Simulation summary

SiO₂(101) (α-cristobalite, 4.9 single silanols/nm²), reaction O-W(NtBu)2(NMe2)* + H2S → O-W(NtBu)2(SH)* + HNMe2 (co-reactant's ligand exchange; following O-H* + W(NtBu)2(NMe2)2 → O-W(NtBu)2(NMe2)* + HNMe2; the grafted W is bonded to one O of the surface), 1.63 nm² cell
functional: r²SCAN+rVV10
remark: not checked against measurements
reactant adsorption energy (negative if bound): -0.51 eV
reaction energy from separated reactants to separated products: -0.06 eV
relative energy of the adsorbed product state before desorption (separated reactants = 0): -0.86 eV
desorption energy of the gas-phase product: 0.80 eV

β-Si₃N₄(10-10) (clean surface), etch step HBr(g) → Br (on 1 Si) + H (on 1 N) (HBr splitting its H-Br bond, starting over Si and N), 1.32 nm² cell
functional: HSE06-D3(BJ)//r²SCAN+rVV10
remark: not checked against measurements
reactant adsorption energy (negative if bound): -0.77 eV
ΔE (separated reactants → product): -2.16 eV